the reactant complex of the gas-phase protolysis Ta(N(CH3)2)5 + H2O2 → Ta(N(CH3)2)4(OOH) + HN(CH3)2, singlet by PBE0-D3(BJ)//ωB97X-D3(BJ) (remark: not checked against measurements) → enthalpy at 298 K with respect to the infinitely separated reactants -34.9 kJ mol⁻¹
Nb(OH)Cl4···H2O precursor complex on the gas-phase protolysis pathway to Nb(OH)2Cl3 + HCl, singlet state by PW6B95-D3(BJ)//ωB97X-D3(BJ) (remark: not checked against measurements) → enthalpy at 298 K with respect to the infinitely separated reactants -64.9 kJ mol⁻¹
pre-reaction complex of the gas-phase protolysis InF3 + (CH3)2NNH2 → In(CH3N(CH3)NH)F2 + HF, singlet state by r2SCAN-D4//ωB97X-D3(BJ) (remark: not checked against measurements) → enthalpy at 298 K with respect to the infinitely separated reactants -158.7 kJ mol⁻¹
reaction intermediate of Mo(CH3)3F3 + Al(CH3)3 → Mo(CH3)4F2 + Al(CH3)2F (ligand exchange, gas phase), 2S+1 = 1, both reactant-side and product-side bonds present by ωB97M-V//ωB97X-D3(BJ) (remark: not checked against measurements) → enthalpy at 298 K with respect to the infinitely separated reactants -88.9 kJ mol⁻¹
reactant complex of the gas-phase ligand exchange Pt(acac)2 + BCl3 → Pt(acac)Cl + BCl2OC(CH3)(CHC(CH3)(O)), singlet; acac: acetylacetonate by r2SCAN-D4//ωB97X-D3(BJ) (remark: not checked against measurements) → enthalpy at 298 K with respect to the infinitely separated reactants -4.4 kJ mol⁻¹
intermediate of the gas-phase ligand exchange Rh(acac)(cod) + AlCl3 → Rh(cod)Cl + Al(acac)Cl2, singlet, with both the old and the new bonds; acac: acetylacetonate, cod: 1,5-cyclooctadiene by PW6B95-D3(BJ)//ωB97X-D3(BJ) (remark: not checked against measurements) → enthalpy at 298 K with respect to the infinitely separated reactants -164.7 kJ mol⁻¹
the reactant complex of the gas-phase ligand exchange RuF5 + TiCl4 → RuClF4 + TiCl3F, quartet by ωB97M-V//ωB97X-D3(BJ) (remark: not checked against measurements) → enthalpy at 298 K with respect to the infinitely separated reactants -9.9 kJ mol⁻¹
the reactant complex of the gas-phase reaction Hf(MeCp)2(CH3)2 + SiF(OH)(OSiH3)2 → Hf(OSiF(OSiH3)2)(MeCp)(CH3)2 + MeCpH, singlet; second reactant: a molecular model of a silanol beside a fluoride; surface modeled: silica; MeCpH: 1-methylcyclopentadiene by PBE0-D3(BJ)//ωB97X-D3(BJ) (remark: not checked against measurements) → enthalpy at 298 K with respect to the infinitely separated reactants -34.2 kJ mol⁻¹